crystal	system	functional	remark	electric quadrupole coupling constant C_Q of the O-17 nucleus [MHz]
amorphous InGaZnO4 (cooled at 270 K/ps)	O atom (bonded to 3 In and 1 Ga at 1.82 to 2.24 Å), defect-free, quenched sample 7	LAK on r2SCAN geometries	such values missed their lab check; a learned potential made the glass	-2.50